DFT-r2SCAN predicts that Cs3 P1 S3 [R3m] (uniaxially strained by +0.75% along [1-100]) has a static relative permittivity of 8.9.
DFT-PBEsol predicts that Y2In2AlN5 [R-3m] has a static relative permittivity of 37.2.
DFT-PBEsol predicts that Cs1 S1 Sc1 Te1 [R3m] (remark: doubtful) has a static relative permittivity of 17.2.
SOGGA predicts that Ra2LaBiO6 [R-3] has a static relative permittivity of 27.6.
DFT-PBEsol gives Br4 Li3 Na1 [Pm-3m] (remark: doubtful) a static relative permittivity of 15.5.
DFT-r2SCAN predicts that Ca1 F6 Sn1 [P312] has a static relative permittivity of 5.3.
DFT-r2SCAN predicts that PNO [I212121] (+0.8% uniaxial strain along [100]) has a static relative permittivity of 6.0.
DFT-r2SCAN gives rock-salt AgCl [Fm-3m] (+0.8% uniaxial strain along [111]) a static relative permittivity of 11.0. When unstrained AgCl (cerargyrite, Fm-3m) is measured, the static permittivity is 12.3.
DFT-r2SCAN gives Mg1 S1 Se1 Zn1 [R3m] a static relative permittivity of 7.9.
DFT-PBEsol gives K1 Rb3 Se2 [P-4m2] a static relative permittivity of 6.2.
DFT-PBEsol predicts that Br6 Hf1 K2 [C2/m] (in the unit cell of Tl2HfBr6) has a static relative permittivity of 8.9.
DFT-PBEsol predicts that Lu2 O7 Pb2 [Fd-3m] (in the unit cell of Lu2Sn2O7) (remark: doubtful) has a static relative permittivity of 17.3.